| formula | case | method | remark | (0/2+) thermodynamic transition level below the conduction band edge [eV] | (0/2+) thermodynamic transition level above the valence band edge [eV] |
|---|---|---|---|---|---|
| self-trapped holes (a peroxide at charge +2) in amorphous In-Zn oxide (In:Zn = 2:1) | on atoms within a few Å of an O site at the top of the valence band, originally bonded to Zn at 1.89 Å, In at 2.05 Å, Zn at 2.10 Å, In at 2.19 Å | HSE06 | a learned potential made the glass; not checked against measurements, and a related check on crystals missed; one site in one model; includes a lasting rearrangement of the glass | 1.21 | 0.77 |